- rhombohedral YOF [R-3m], Ru on Y's site, in the growth that favours it most, with chemical potentials relative to the elements of 0 eV for Ru and -7.19 eV for Y: r²SCAN with HSE06 band edges (remark: not checked against measurements) formation energy (charge +3, Fermi level at VBM) -3.39 eV, formation energy (charge +2, Fermi level at VBM) -2.25 eV, formation energy (charge +1, Fermi level at VBM) -0.23 eV, formation energy (charge 0, Fermi level at VBM) 2.72 eV, formation energy (charge -1, Fermi level at VBM) 6.33 eV, formation energy (charge -2, Fermi level at VBM) 10.84 eV
- monoclinic ZrO2 [#14], Se_O, site symmetry label 4e, neighbours 3 Zr and 1 O, mean separation 2.21 Å, best-case growth environment, elemental-referenced chemical potentials of -1.51 eV (Se) and -4.76 eV (O): r²SCAN with HSE06 band edges (remark: an unsure finite-size correction; not checked against measurements) formation energy (charge +6, Fermi level at VBM) -6.47 eV, formation energy (charge +5, Fermi level at VBM) -5.29 eV, formation energy (charge +4, Fermi level at VBM) -4.75 eV
- HfZrO4 [#2], Br_O, ordered alloy, Wyckoff 2i, site environment 1 Hf + 2 Zr + 1 O, d_avg = 2.20 Å, optimal growth for incorporation on this site, Δμ(Br) = -1.94 eV and Δμ(O) = -5.3 eV vs. the pure elements: r²SCAN with HSE06 band edges + a polaron self-interaction correction (remark: not converged with the cell's size; not checked against measurements) formation energy (charge 0, Fermi level at VBM) 4.10 eV
- bixbyite In2O3, La_In, Wyckoff position 24d, 6-fold coordinated by O, mean distance 2.19 Å, chemical potentials at the lowest formation energy: Δμ(La) = -4.73 eV, Δμ(In) = -0.02 eV (referenced to the elements): r²SCAN with HSE06 band edges (remark: not checked against measurements) formation energy (charge +2, Fermi level at VBM) 0.59 eV, formation energy (charge 0, Fermi level at VBM) 1.15 eV, defect formation enthalpy with the Fermi energy at midgap 1.15 eV
- Cu2O [#224], Ta_Cu, optimal growth conditions for doping, Ta at -6.89 eV and Cu at 0 eV on a chemical-potential scale where the pure elements are 0: r²SCAN with HSE06 band edges (remark: not checked against measurements) formation energy (charge +2, Fermi level at VBM) 6.37 eV, formation energy (charge +1, Fermi level at VBM) 6.84 eV, formation energy (charge 0, Fermi level at VBM) 7.42 eV, formation energy (charge -1, Fermi level at VBM) 8.81 eV, formation energy (charge -2, Fermi level at VBM) 10.78 eV, defect formation enthalpy with the Fermi energy at midgap 7.42 eV
- ZnInGaO4 [#160], Fe_Ga, optimal growth conditions for doping, Fe at -2.59 eV and Ga at -3.76 eV on a chemical-potential scale where the pure elements are 0: r²SCAN with HSE06 band edges (remark: the defect may not keep this charge in a larger cell; not checked against measurements) formation energy (charge -1, Fermi level at VBM) 3.97 eV
- Al7BN8 [#8], Si_B, atomically ordered alloy, growth limit most favourable to defect formation, silicon and boron chemical potentials of 0 and -0.51 eV, respectively, measured from the elements: r²SCAN with HSE06 band edges (remark: the host itself is unstable; the chemical potentials are unsure; not checked against measurements) formation energy (charge +1, Fermi level at VBM) -5.04 eV, defect formation enthalpy with the Fermi energy at midgap -2.50 eV
- m-HfO2, Cr_Hf, chemical potentials referenced to the elemental phases: HSE06 (remark: a hybrid suits this metal reservoir poorly; not checked against measurements) formation energy (charge -2, Fermi level at VBM) 12.39 eV